Computed values

crystal, symmetry, method, volume [Å³ per atom]
Y4SiSe3, I4/mmm, MACE-MPA-0 (machine-learned potential), 24.3
palladium platinum nickel telluride (PdPtNiTe6), P312, SevenNet-0 (machine-learned potential), 25.3
PtGeS, Pca21, PET-OMat-S+D3(BJ) (machine-learned potential), 16.9
titanium ruthenium nickel germanide (Ti2RuNiGe2), Pmn21, DFT (r2SCAN), 14.5
intermetallic Ta8Nb3, C2/m, DFT (PBEsol), 17.6
intermetallic RuPtZnAl, F-43m, DFT (PBEsol), 13.5
AuRb3KBr2Cl, Pm, PET-OMAD-S (machine-learned potential), 37.9
intermetallic PdAg4Zn5, P4/mmm, r2SCAN+SOC, 15.2
zirconium cobalt silicide (ZrCoSi), Cmcm, r2SCAN+rVV10, 14.5
TiMo3, Fm-3m, DFT (r2SCAN), 15.6
FeAlGe, P4/nmm, PET-OMat-S (machine-learned potential), 14.4
copper zinc tin oxide (Cu3ZnSn2O6), P4mm, rev-vdW-DF2, 14.6